| crystal | case | method | remark | reaction energy (from the separated reactants to the adsorbed products) [eV] | reaction energy (from the separated reactants to the separated products) [eV] |
|---|---|---|---|---|---|
| amorphous Al2O3 with 7.2 OH/nm² | reaction Mo(CO)6 → Mo(CO)5* + CO at a full inhibitor layer of iodoethane (bound by EtI + H* → C2H5* + HI; 4.5 per nm²), A = 1.11 nm² per cell | rev-vdW-DF2//r2SCAN+rVV10 | not checked against measurements; one patch of a glass that a learned potential made; the slab has a lower form | 1.69 | 1.71 |